When R-3m BaTiF6(11-20) on F-43m ZnTe(110) is calculated with r²SCAN+rVV10 with HSE06 band edges, the valence band offset E<sub>v</sub>(BaTiF<sub>6</sub>) − E<sub>v</sub>(ZnTe) is -5.38 eV and the conduction band offset E<sub>c</sub>(BaTiF<sub>6</sub>) − E<sub>c</sub>(ZnTe) is -0.78 eV.
We ran r²SCAN+rVV10 on Er(0001) on Gd<sub>2</sub>O<sub>3</sub>(110) and found that its d<sub>min</sub> (film–substrate) is 2.11 Å and its interfacial dipole energy is 2.32 eV.
When Cd0.8125Mg0.1875S0.8125Se0.1875/In0.25Al0.625Ga0.125As0.8125Sb0.1875 on InP(110) is calculated with HSE06+SOC (remark: this method failed a lab check: barrier for electrons), the conduction band offset E<sub>c</sub>(In<sub>0.25</sub>Al<sub>0.625</sub>Ga<sub>0.125</sub>As<sub>0.8125</sub>Sb<sub>0.1875</sub>) − E<sub>c</sub>(Cd<sub>0.8125</sub>Mg<sub>0.1875</sub>S<sub>0.8125</sub>Se<sub>0.1875</sub>) is 0.712 eV.
We ran HSE06+SOC on the interface of InP with In<sub>0.375</sub>Al<sub>0.625</sub>As<sub>0.6875</sub>P<sub>0.3125</sub>, pseudomorphic on InP(001) and found that its conduction band offset E<sub>c</sub>(In<sub>0.375</sub>Al<sub>0.625</sub>As<sub>0.6875</sub>P<sub>0.3125</sub>) − E<sub>c</sub>(InP) is 0.482 eV, its valence band offset E<sub>v</sub>(InP) − E<sub>v</sub>(In<sub>0.375</sub>Al<sub>0.625</sub>As<sub>0.6875</sub>P<sub>0.3125</sub>) is -0.106 eV, its calculated band gap E<sub>g</sub> of InP is 1.384 eV and its calculated band gap E<sub>g</sub> of In<sub>0.375</sub>Al<sub>0.625</sub>As<sub>0.6875</sub>P<sub>0.3125</sub> is 1.760 eV.